First-principles data

Q: What does r2SCAN meta-GGA give for a Cu atom occupying a Si lattice site (Cu_Si) in alpha-quartz silica (lowest-energy configuration for each charge state) (remark: not checked against measurements)?
A: The transition level above valence band (0/-1) is 1.64 eV, the pressure coefficient of the transition level's height above the valence band (0/-1) is 33 meV/GPa and the pressure coefficient of the transition level's depth below the conduction band (0/-1) is 60 meV/GPa.